Computed values

SevenNet-0 (machine-learned potential) run on ordered SrGa0.5Al3.5 (P-4m2) finished: bulk modulus B = 48 GPa
PBEsol run on Ga1 Pt1 W6 (Pm-3) finished: bulk modulus B = 300 GPa
r²SCAN run on Al2 Pt1 Rh1 (P4/mmm) finished: bulk modulus B = 211 GPa
PBEsol run on Co1 F6 Ga1 (R-3) finished: bulk modulus B = 35 GPa
PBEsol run on Ag1 In2 Sb1 Te2 (I-4m2) finished: bulk modulus B = 44 GPa
PBEsol run on Co1 Ir1 La1 Ti2 (Cmcm) finished: bulk modulus B = 131 GPa
PET-OMat-S (machine-learned potential) run on Sc1 Sr1 Zn4 (Pmmm) finished: bulk modulus B = 48 GPa
HSE12 run on Ru1 Zr2 (P-3m1) finished: bulk modulus B = 151 GPa